DFT-r2SCAN predicts that rhombohedral TiSiC2 in R3m has a formation energy from the elements of -0.2 eV atom⁻¹.
MACE-MPA-0 (machine-learned potential) predicts that monoclinic NbSiC2 in Cm has a formation energy from the elements of 0.0 eV atom⁻¹.